DFT results

optB88-vdW//rev-vdW-DF2 predicts that loss of the cyclo-CCH2CH2CHCHCH2CH2CH ligand from Ru(cyclo-CCH2CH2CHCHCH2CH2CH)(CO)3* to the Ru(0001) surface, leaving Ru(CO)3* (remark: the same calculation in rev-vdW-DF2 missed its lab check; a ligand is bound by another atom than usual; the saddle is mainly another motion than the bond's breaking) has an activation energy from the adsorbed reactant of 0.05 eV.

rev-vdW-DF2 predicts that the reaction NH3* → NH2* + H* on Mo(110) precovered with 1.7 (CH3)3CN per nm² (1.75 nm² cell) (remark: this method missed its lab check on clean surfaces' barriers) has an activation energy from the adsorbed reactant of 0.68 eV and a reverse activation barrier from the separately adsorbed products of 1.67 eV.

r2SCAN+rVV10//rev-vdW-DF2 predicts that the decomposition of surface-bound CH3CH2CH2CH to surface-bound CH3CH2CH2C and hydrogen adatom on Rh(211) (remark: the same calculation in rev-vdW-DF2 missed its lab check; the slab's lower magnetic state isn't used) has an activation energy from the adsorbed reactant of 0.15 eV.

r2SCAN+rVV10//rev-vdW-DF2 predicts that the reaction SiCl3CH3* → SiCl2CH3* + Cl* on Si-terminated hexagonal MoSi2(10-11) (remark: the same calculation in rev-vdW-DF2 missed its lab check) has an activation energy from the adsorbed reactant of 0.99 eV and an E_TS relative to the gas-phase reactant of 0.51 eV.